Crystal; Space group; Case; Method; Remark; Result
Cd2B2O5; P-1; -; PBE; doubtful; hole effective mass m_h* harmonically averaged over directions 4.103 m_e
SnSiO4; #65; +2% (001) biaxial strain; CHGNet 0.3.0 (machine-learned potential); -; "strain energy 8.341 meV/atom; average of the two in-plane principal stresses (tension taken as positive) 6.085 GPa"
Sn2Ge2SSe3; R-3m; +1.6% biaxial strain in the (0001) plane; PBE; -; "strain energy 3.439 meV/atom; average of the two in-plane principal stresses (tension taken as positive) 1.373 GPa"
TiWN2; #187; at 4 gigapascals; r2SCAN; -; lowest zone-center optical phonon frequency (negative if imaginary) 159.6 1/cm